Computed values

ZnInGaO4 (space group R3m), interstitial P | HSE06 (remark: this charge state isn't settled) | nearest-neighbour P–O distance, charge state +5: 1.52 angstrom | nearest-neighbour P–O distance, charge state +3: 1.63 angstrom